Crystal & Case & Method & Result \\
\hline
transition state of the gas-phase silylation Pt(acac)2 + SiHCl3 → Pt(SiCl3)(acac) + Hacac & singlet path, step 1 of 2; Hacac: acetylacetone (enol), acac: acetylacetonate & ωB97X-D3(BJ) & Pt–O separation for the bond that undergoes scission in the reaction 1.98 Å; MBO(Pt–O) for the bond broken during the reaction 0.93; H–Si separation for the bond that undergoes scission in the reaction 1.57 Å; MBO(H–Si) for the bond broken during the reaction 0.77; r(Pt–Si) for the bond made in the reaction 2.49 Å; Pt–Si Mayer BO (bond made in the reaction) 0.48 \\
intermediate of the gas-phase ligand exchange Pt(acac)2 + SiCl4 → Pt(acac)Cl + SiCl3OC(CH3)(CHC(CH3)(O)) & singlet, with both the old and the new bonds; acac: acetylacetonate & ωB97X-D3(BJ) & Pt–O separation for the bond that undergoes scission in the reaction 2.07 Å; MBO(Pt–O) for the bond broken during the reaction 0.38; Si–Cl separation for the bond that undergoes scission in the reaction 2.32 Å; MBO(Si–Cl) for the bond broken during the reaction 0.68; r(Pt–Cl) for the bond made in the reaction 2.29 Å; Pt–Cl Mayer BO (bond made in the reaction) 0.66 \\